P2 Pr1 Ru2 (I4/mmm) by HISS => density of states within about 0.4 eV of the Fermi energy 0.254 states/eV per atom, near-E$_{F}$ spin polarization 2.50 %, max. atomic spin moment m$_{s}$ 2.003 μ_B
Zr$_{2}$Co$_{3}$Si$_{4}$ (Cmce) by PBEsol => density of states within about 0.4 eV of the Fermi energy 0.555 states/eV per atom
YScAlInN$_{4}$ (Cm) by LDA => atomic volume 11.4 A^3/atom
platinum (Pt) (I4/mmm), (110) surface, slab thickness = 11.9 Å by r²SCAN => density of states within about 0.2 eV of the Fermi energy 1.135 states/eV per atom